Crystal, Symmetry, Theory, Lowest optical phonon at the zone centre (negative if imaginary) [cm⁻¹]
Cd3Hg2S3Se2, C2, DFT-PBEsol, 31.57
AlAg₃La, No. 107, DFT-PBEsol, 77.20